Simulation summary

Ti at the [0001] Σ13 (31-40) symmetric tilt grain boundary in hcp Ru, one solute atom per 0.83 nm²
functional: DFT (PBEsol)
remark: the same calculation in r2SCAN missed its lab check
segregation energy at the most stable site, relative to a substitutional site in bulk Ru (negative = favorable segregation): -0.87 eV